First-principles data

compound  symmetry  theory  remark  result
YScCu2Te4  P2/m  r2SCAN meta-GGA  -  reciprocal of the direction-averaged inverse hole effective mass 0.323 m0
BaIr<sub>2</sub>O<sub>6</sub>  #162  vdW-DF2  doubtful: it includes the strain energy of another functional's geometry  enthalpy of formation -1.58 eV/atom